Computed values

With DFT (r2SCAN), we obtain for ThB4 (P4/mbm) a colour CIELAB (L*) of 72, a colour CIELAB (a*) of 3, a colour CIELAB (b*) of 10 and a colour CIELAB (C*) of 10. With DFT (r2SCAN), we obtain for orthorhombic Al2 Ga1 Mg1 Sr1 (No. 44) a colour CIELAB (L*) of 80, a colour CIELAB (a*) of 1, a colour CIELAB (b*) of 3 and a colour CIELAB (C*) of 3. With DFT (r2SCAN), we obtain for tetragonal Cr1 Ni2 Pt1 (No. 119) a colour CIELAB (L*) of 83, a colour CIELAB (a*) of 0.00, a colour CIELAB (b*) of -1 and a colour CIELAB (C*) of 1. Calculations on tetragonal Al1 Ge1 Zr4 (No. 97) with DFT (r2SCAN) yield a colour CIELAB (L*) of 76, a colour CIELAB (a*) of 1, a colour CIELAB (b*) of -1 and a colour CIELAB (C*) of 1. With r²SCAN+rVV10, we obtain for tetragonal Cs2 P1 Sb1 Yb2 (No. 99) a colour CIELAB (L*) of 55, a colour CIELAB (a*) of 1, a colour CIELAB (b*) of -9 and a colour CIELAB (C*) of 9. With DFT (r2SCAN), we obtain for orthorhombic Ca1 La1 Si3 (No. 63) a colour CIELAB (L*) of 70, a colour CIELAB (a*) of 5, a colour CIELAB (b*) of 1 and a colour CIELAB (C*) of 5. With DFT (r2SCAN), we obtain for tetragonal Co4 Mn3 V1 (No. 139) a colour CIELAB (L*) of 82, a colour CIELAB (a*) of -1, a colour CIELAB (b*) of 3 and a colour CIELAB (C*) of 3. With DFT (r2SCAN), we obtain for hexagonal Au6 Ca2 Zn9 (No. 191) a colour CIELAB (L*) of 88, a colour CIELAB (a*) of 3, a colour CIELAB (b*) of 5 and a colour CIELAB (C*) of 6.